DFT (PBEsol) predicts that BaTaO<sub>3</sub> [Cmmm, orthorhombic] (in the SrTaO<sub>3</sub> lattice) has a density of states within about 0.4 eV of the Fermi energy of 0.215 states/eV per atom.